First-principles data

Formula, System, Functional, Remark, Result
a-La0.2Al0.2O0.6, "Ag interstitial, average over sites", HSE06, this method missed its lab check; a learned potential made the glass; only 3 of 6 sites gave a value, ε_vert(+1→+2) − E_VBM -0.18 eV; Ec − E_vert(+1→+2) 5.48 eV; ε_vert(+1→0) − E_VBM 5.23 eV; Ec − E_vert(+1→0) 0.00 eV
a-Ge0.3333O0.6667, "As-for-Ge substitution, average over sites", HSE06, this method missed its lab check; a learned potential made the glass, ε_vert(0→+1) − E_VBM 1.25 eV; Ec − E_vert(0→+1) 3.97 eV; ε_vert(-1→0) − E_VBM 1.20 eV; Ec − E_vert(-1→0) 4.03 eV